First-principles data

Compound; Symmetry; Case; Method; Result
NiCo3C2; Pm, No. 6; (001) plane strained biaxially by +1.2%; SevenNet-0 (machine-learned potential); "strain-induced change in total energy 1.826 meV atom⁻¹; direction-averaged in-plane stress σ_ip (positive for tension) 2.601 GPa"
Co4MoTi; P-6m2, No. 187; -; EAM (force field); mean atomic volume 13.1 Å³ per atom